When Li₅ReN₄ (Pmmn) is calculated with r2SCAN+rVV10 with the gap of HSE06, with independent particles, the highest principal long-wave refractive index is 2.25 and the energy of the single oscillator that stands for its dispersion is 6.9 eV.
We ran r2SCAN, with HSE06's ε∞ on CuZnW₂O₈ (P1̄) and found that its highest vibration at Γ, with the longitudinal shift is 934 cm⁻¹ and its static birefringence is 0.92.
We ran the Boltzmann equation for a metal (on r2SCAN's electron-phonon coupling, with PBEsol's spin-orbit correction) on HfNb₂C₂ (R3̄m) (spin-orbit: if heavy) and found that its phonon-limited resistivity at 300 K in r2SCAN, with any correction for spin-orbit coupling is 17.83 μΩ cm, its phonon-limited resistivity at 300 K along the best direction in r2SCAN, with any correction for spin-orbit coupling is 16.88 μΩ cm, its ratio of the highest to the lowest resistivity by direction in r2SCAN, with any correction for spin-orbit coupling is 1.19, its mean free path of electrons at 300 K in r2SCAN, with any correction for spin-orbit coupling is 13.3 nm, its Drude lifetime of the electrons at 300 K is 21.1 fs and its resistivity at 300 K of a square wire 8 nm wide in r2SCAN, with any correction for spin-orbit coupling is 41.1 μΩ cm.
We ran r2SCAN+rVV10 on a (001)-oriented surface of stannite Cu₂CdSnSe₄ (I4̄2m) and found that its surface energy is 0.40 J/m2.
When GeO2 (Fdd2) is calculated with a photodiode's simulation (drift-diffusion, with HSE06's gap and AMSET on r2SCAN's bands), the bandwidth-efficiency product is 0.00 GHz and the quantum efficiency at 248 nm is 0.00 %.
When α-Cd₃TeO₆ is calculated with r²SCAN, the bulk modulus is 145 GPa.
We ran HSE06 with spin-orbit coupling on SnSbTe₃ (P2₁/m) and found that its band gap by HSE06 with spin-orbit coupling is 0.00 eV and its topological band gap by HSE06 is 0.00 eV.
We ran a thermal average over PBEsol's bands (fitted to HSE06's, with spin-orbit coupling) on ordered In₀.₂₅Al₀.₇₅P (P4̄3m) (carriers: holes) and found that its holes' conductivity mass on HSE06's bands is 0.747 mₑ.
We ran Boltzmann equation in r2SCAN+U on ScVO₃ (Ibca) (temperature: 300) (remark: without scattering by spins) and found that its mean lattice thermal conductivity in r2SCAN+U at 300 K is 16.13 W/(m K), its lattice thermal conductivity in its worst direction at 300 K by the Boltzmann equation in r2SCAN+U is 14.96 W/(m K) and its ratio of the best direction's lattice thermal conductivity to the worst's at 300 K by the Boltzmann equation in r2SCAN+U is 1.12.
We ran r²SCAN on MgNi₂O₃ (Immm) and found that its shear modulus is 113 GPa and its Young's modulus is 286 GPa.
We ran r²SCAN on Rb₃Se₅ (P1) and found that its volume is 36.5 Å³/atom.
When Ga2SnTe (I-42d) is calculated with TASK, the calculated excess of the least direct gap over the band gap in TASK is 0.00 eV.
When CsHgTl₄ (P6̄m2) is calculated with r²SCAN, the energy of formation is -0.08 eV/atom.
We ran G0W0 from PBEsol on Heusler Co2MnSi (Fm-3m) and found that its lifetime of electrons at 2 eV by G0W0 from PBEsol is 4.0 fs, its inelastic mean free path of electrons at 2 eV by G0W0 from PBEsol is 1.8 nm, its inelastic mean free path of electrons at 5 eV by G0W0 from PBEsol is 1.2 nm, its lifetime of holes at 2 eV by G0W0 from PBEsol is 6.6 fs, its inelastic mean free path of holes at 2 eV by G0W0 from PBEsol is 1.1 nm and its ratio of majority to minority electrons' paths at 2 eV by G0W0 from PBEsol is 6.1.
We ran r²SCAN on TbNi₃CuB (P6/mmm) and found that its bulk modulus is 162 GPa.
When Rb₂BaCr₂O₈ (R3̄m) is calculated with r2SCAN+U, the energy of formation is -2.29 eV/atom.
We ran HSE06 with spin-orbit coupling on wurtzite-derived Zn₂SbN₃ (Cmc2₁) and found that its density-of-states mass of the n side's electrons is 0.18 mₑ and its calculated excess of its least direct gap over that gap is 0.00 eV.
When Hf₆NiTe₂ (P6̄2m) is calculated with the Boltzmann equation for a metal (on r2SCAN's electron-phonon coupling, with PBEsol's spin-orbit correction), the mean free path of electrons at 300 K in r2SCAN, with any correction for spin-orbit coupling is 5.3 nm, the phonon-limited resistivity at 300 K in r2SCAN, with any correction for spin-orbit coupling is 42.87 μΩ cm, the resistivity at 300 K of a square wire 8 nm wide in r2SCAN, with any correction for spin-orbit coupling is 18.3 μΩ cm, the Drude lifetime of the electrons at 300 K in r2SCAN, with any correction for spin-orbit coupling is 13.1 fs, the ratio of the highest to the lowest resistivity by direction is 23.08 and the phonon-limited resistivity at 300 K along the best direction is 15.53 μΩ cm.
We ran r²SCAN on Y₃Bi₂Te (Immm) (wavelength: 1550, thickness: 10) and found that its redness a* is -1, its yellowness b* is -2, its chroma C* is 2, its share of sunlight that a flat surface absorbs is 62 %, its transmittance of daylight through a film 10 nm thick is 39 % and its width of the hyperbolic range of photon energy is 0.00 eV.
We ran r2SCAN+rVV10 on Sr₈Bi₅Cl (I4̄) and found that its density is 5.82 g/cm³, its energy above competing phases is 43 meV/atom and its cohesive energy is 3.43 eV/atom.
When CaGe₂O₃ (Pnma) is calculated with HSE06, the calculated least direct gap is 2.20 eV.
When Ba5Hf4S13 (I4/mmm) is calculated with r2SCAN+rVV10, the bulk modulus is 75 GPa.
We ran r²SCAN on LaIrO5 (P-1) and found that its density is 6.62 g/cm³, its energy above competing phases is 147 meV/atom, its cohesive energy is 5.26 eV/atom and its states at Fermi level is 0.15 per eV per atom.
We ran r²SCAN on half-Heusler YPtSb and found that its largest coupling of a longitudinal thickness vibration is 0.6 %, its largest longitudinal piezoelectric strain coefficient is 3.9 pC/N, its largest longitudinal piezoelectric stress coefficient is 0.41 C/m², its largest transverse coefficient e31,f of a clamped film is 0.41 C/m², its largest longitudinal piezoelectric voltage coefficient is 22.4 mV m/N and its largest harvesting figure e31,f²/ε is 1.0 GPa.